Calculated properties

r2SCAN+rVV10 run on a-Si4O5N2, one Kr atom, at one cell's lowest site, centred 3.17 Å from the nearest atom of the undisturbed glass, closest contact Kr to O 3.21 Å, at rest (remark: a learned potential made the glass) finished: net atomic charge on Kr (Bader) = 0.01 e, maximum atomic displacement of the glass = 0.05 Å, strain energy of the glass network = 0.01 eV
r2SCAN+rVV10 run on amorphous SiO2 with one OH group to six Si (modelled as Si36O75H6), one Kr atom, at one cell's lowest site, centred 3.16 Å from the nearest atom of the undisturbed glass, closest contact Kr to O 3.23 Å, at rest (remark: the glass is a bond-switching model) finished: net atomic charge on Kr (Bader) = 0.02 e, maximum atomic displacement of the glass = 0.13 Å, strain energy of the glass network = 0.03 eV
r2SCAN+rVV10 run on amorphous Al2O3, one Kr atom, at one cell's lowest site, centred 2.33 Å from the nearest atom of the undisturbed glass, closest contact Kr to Al 2.75 Å, at rest (remark: a learned potential made the glass) finished: net atomic charge on Kr (Bader) = -0.03 e, maximum atomic displacement of the glass = 0.45 Å, strain energy of the glass network = 0.43 eV
r2SCAN+rVV10 run on a-HfO2, one Kr atom, at one cell's bottleneck, centred 1.18 Å from the nearest atom of the undisturbed glass, closest contact Kr to O 2.43 Å, at the transition state (remark: a learned potential made the glass; bonds of the glass change; the gas only turns or shifts at the saddle; the barrier is only a lower bound for its path; a lower path may be missing) finished: net atomic charge on Kr (Bader) = 0.02 e, maximum atomic displacement of the glass = 2.03 Å, strain energy of the glass network = 4.11 eV
r2SCAN+rVV10 run on amorphous Si3N4, one Kr atom, at one cell's lowest site, centred 2.33 Å from the nearest atom of the undisturbed glass, closest contact Kr to N 2.60 Å, at rest (remark: a learned potential made the glass) finished: net atomic charge on Kr (Bader) = -0.01 e, maximum atomic displacement of the glass = 0.27 Å, strain energy of the glass network = 0.53 eV
r2SCAN+rVV10 run on a-SiCN:H (21 at.% H, Si46N32C26H28), one Kr atom, at one cell's bottleneck, in a ring of 6 Si, 3 C and 3 N atoms, centred 0.7 Å from the nearest atom of the undisturbed glass, closest contact Kr to H 2.34 Å, at the transition state (remark: the glass is a bond-switching model; bonds of the glass change) finished: net atomic charge on Kr (Bader) = -0.04 e, maximum atomic displacement of the glass = 1.67 Å, strain energy of the glass network = 2.83 eV, ΔE_strain remaining in the host after gas removal = 1.32 eV
r2SCAN+rVV10 run on amorphous SiO2, one Kr atom, at one cell's bottleneck, in a ring of 9 Si and 9 O atoms, centred 2.58 Å from the nearest atom of the undisturbed glass, closest contact Kr to O 2.84 Å, at the transition state (remark: a learned potential made the glass) finished: net atomic charge on Kr (Bader) = 0.02 e, maximum atomic displacement of the glass = 0.35 Å, strain energy of the glass network = 0.19 eV
r2SCAN+rVV10 run on hydrogenated amorphous carbon (a-C:H) with 36% H (modelled as C96H54), one Kr atom, at one cell's bottleneck, in a ring of 17 C atoms, centred 1.51 Å from the nearest atom of the undisturbed glass, closest contact Kr to H 2.21 Å, at the transition state (remark: the glass is a bond-switching model) finished: net atomic charge on Kr (Bader) = 0.02 e, maximum atomic displacement of the glass = 0.83 Å, strain energy of the glass network = 1.46 eV
r2SCAN+rVV10 run on amorphous Si2N2O, one Kr atom, at one cell's bottleneck, in a ring of 6 Si, 3 N and 3 O atoms, centred 1.46 Å from the nearest atom of the undisturbed glass, closest contact Kr to Si 2.24 Å, at the transition state (remark: a learned potential made the glass; bonds of the glass change) finished: net atomic charge on Kr (Bader) = -0.03 e, maximum atomic displacement of the glass = 1.72 Å, strain energy of the glass network = 5.03 eV, ΔE_strain remaining in the host after gas removal = 1.42 eV
r2SCAN+rVV10 run on FSG (SiOF) with 7 at.% F (modeled as Si36F8O68), one Kr atom, at one cell's bottleneck, in a ring of 8 Si and 8 O atoms, centred 2.41 Å from the nearest atom of the undisturbed glass, closest contact Kr to O 2.83 Å, at the transition state (remark: the glass is a bond-switching model) finished: net atomic charge on Kr (Bader) = 0.02 e, maximum atomic displacement of the glass = 0.56 Å, strain energy of the glass network = 0.47 eV
r2SCAN+rVV10 run on a-AlN, one Kr atom, at one cell's bottleneck, in a ring of 5 Al and 5 N atoms, centred 1.48 Å from the nearest atom of the undisturbed glass, closest contact Kr to Al 2.50 Å, at the transition state (remark: a learned potential made the glass; bonds of the glass change; a lower path may be missing) finished: net atomic charge on Kr (Bader) = -0.14 e, maximum atomic displacement of the glass = 1.77 Å, strain energy of the glass network = 5.20 eV, ΔE_strain remaining in the host after gas removal = 0.18 eV
r2SCAN+rVV10 run on a-HfSiO4, one Kr atom, at one cell's lowest site, centred 2.97 Å from the nearest atom of the undisturbed glass, closest contact Kr to O 3.08 Å, at rest (remark: a learned potential made the glass) finished: net atomic charge on Kr (Bader) = 0.01 e, maximum atomic displacement of the glass = 0.12 Å, strain energy of the glass network = 0.04 eV